Calculations on gallium substituting for platinum (Ga$_{Pt}$) in Fe$_{3}$PtNi$_{4}$ (I4/mmm) (site fraction 1/4) with PBEsol yield an a-axis lattice constant of 5.035 Å, a c-axis length of 7.153 Å, an average nearest-neighbor distance at the 12-coordinate dopant site of 2.506 Å and an atomic volume change ΔΩ/Ω$_{0}$ of -0.978 %.

With r2SCAN, we obtain for the TiRh$_{4}$Al$_{5}$ (1 1 0) surface (P4/mmm) (8.3 Å thick) an average nearest-neighbour interatomic distance of 2.541 Å, a slab thickness between the outermost nuclei of 6.449 Å and a separation of the closest pair of atoms of 2.469 Å.

With PBEsol, we obtain for Co$_{2}$IrPdSi$_{2}$ (P-4m2) a DOS within ~0.4 eV of E$_{F}$ of 0.959 states/eV per atom.

Calculations on BaPdNiZn (R3m) with r2SCAN+rVV10 yield a formation energy of -0.33 eV/atom.

With HSE06, we obtain for the Ta$_{3}$Ru$_{4}$Al (1 1 0) surface (P4/mmm) (6.5 Å thick) a DOS within ~0.2 eV of E$_{F}$ of 0.522 states/eV per atom.

With r2SCAN, we obtain for Nb substituting for Re (site 1 of 2) in MoReS2Te2 (P3m1) (1 in 6) (remark: doubtful: it includes the strain energy of another functional's geometry) a substitutional energy of -3.68 eV.

With EV93, we obtain for the BaY$_{2}$Ag$_{3}$ (1 1 0) surface (P4/mmm) (10.5 Å thick) a DOS within ~0.2 eV of E$_{F}$ of 0.906 states/eV per atom.

Calculations on Hg$_{3}$Zn$_{3}$Se$_{2}$Te$_{4}$ (Pmm2) with r2SCAN yield an a-axis lattice constant of 4.367 Å, a lattice constant b of 4.382 Å and a c-axis length of 18.64 Å.

Calculations on the (110) surface of Hf2MoPd (P4/mmm) (7.0 Å film) with HSE06 yield a computed energy gap of 0.00 eV.

With r2SCAN, we obtain for the LuPo (1 1 0) surface (Fm-3m) (8.7 Å thick) an average nearest-neighbour interatomic distance of 3.060 Å, a slab thickness between the outermost nuclei of 7.379 Å and a separation of the closest pair of atoms of 3.036 Å.

Calculations on zirconium substituting for vanadium (Zr$_{V}$) in CsVN$_{2}$ (Fd-3m) (site fraction 1/8) with r2SCAN (remark: doubtful) yield a total magnetic moment per cell of 0.183 Bohr magnetons and a largest single-site spin moment (m$_{max}$) of 0.014 Bohr magnetons.

Calculations on the Au$_{5}$In$_{2}$Sb$_{2}$ (11-20) surface (P-3m1) (8.2 Å thick) with PBEsol (remark: doubtful: the cells may differ in a second way, such as a distortion that only some of them made, so their differences needn't come from the stated change) yield a surface energy γ of 0.57 J/m^2.

Calculations on the (11-20) surface of Zr2GaN (R3m) (8.1 Å film) with r2SCAN yield a WF of 2.98 eV.

Calculations on the Sc$_{2}$C (11-20) surface (P-3m1) (6.6 Å thick) with PBEsol yield a WF of 3.01 eV.

With PBEsol, we obtain for Pt3Ni5 (P4/mmm) a bulk elastic modulus of 245 GPa.

Calculations on Sr$_{3}$Au$_{2}$Ge$_{2}$ (C2/m) with optPBE-vdW yield a DOS within ~0.2 eV of E$_{F}$ of 0.490 states/eV per atom.

With PBEsol, we obtain for the Rh$_{2}$NiAl$_{3}$ (1 0 1) surface (P4/mmm) (11.2 Å thick) a computed energy gap of 0.00 eV.

With PET-OMat-S (machine-learned potential), we obtain for Ni substituting for Pd (site 2 of 4) in PtPd9Bi2 (P4/mmm) (1 in 18) a substitutional energy of 0.69 eV.

Calculations on MgSnGe$_{2}$O$_{6}$ (R3) with HSE06 yield a computed widest band gap in the vicinity of the Fermi level of 4.256 eV and a computed energy separation between the highest filled and lowest empty states of 4.256 eV.

With PBEsol, we obtain for the chalcopyrite BeGeN$_{2}$ (1 1 0) surface (4.4 Å thick) a surface energy γ of 2.37 J/m^2.

With r2SCAN+rVV10, we obtain for a neutral tellurium vacancy defect (Va$_{Te}$) (site 2 of 4) in MoVTe$_{4}$ (P-3m1) (simulation box of 36 atoms) an average displacement of first-nearest-neighbor atoms away from the defect site of 0.479 Å and a largest displacement magnitude among host-lattice atoms of 1.699 Å.

Calculations on V$_{5}$Ru$_{6}$Zn (Cmmm) with LDA (remark: doubtful: it includes the strain energy of another functional's geometry) yield a formation energy of -0.26 eV/atom.

Calculations on vanadium substituting for zinc in ZnTe (25% V doping) with r2SCAN+SOC yield a total magnetic moment per cell of 3.006 Bohr magnetons, a largest single-site spin moment (m$_{max}$) of 2.603 Bohr magnetons and a largest absolute orbital contribution to an atom's magnetic moment of 0.010 Bohr magnetons.

With r2SCAN, we obtain for Zn substituting for Co (4-fold site) in Co2P (P-62m) (1 in 18) (remark: doubtful) a DOS within ~0.4 eV of E$_{F}$ of 0.584 states/eV per atom, a spin polarisation near the Fermi level of -46.69 %, a total magnetic moment per cell of 7.202 Bohr magnetons and a largest single-site spin moment (m$_{max}$) of 1.451 Bohr magnetons.